alpha-aluminium oxide, complex formed by hydrogen in an interstitial position and germanium on the aluminum site, charge +1, spin 1/2, about C1 symmetry, nucleus: O with 3 Al at 1.85 to 1.96 Å and 1 Ge at 2.14 Å, 2.14 Å from the atom with the most spin by r2SCAN on HSE06 geometries (remark: this charge is never the stable one; in a test radical the isotropic part was over 25% off the all-electron value) → isotropic ¹⁷O hyperfine coupling a -72.3 MHz, axial ¹⁷O hyperfine coupling b (A∥ = a + 2b) -14.2 MHz